{"formula": "Ru3Si", "sg": "P4/mmm", "case": "Hg in dilute solid solution", "xc": "DFT (r2SCAN)", "ΔH_sol(Hg) [eV]": 1.13, "E_sol(Hg) at the solubility limit [eV]": 1.13, "V(cell with one Hg solute) − V(pristine cell) [Å³]": 6.5}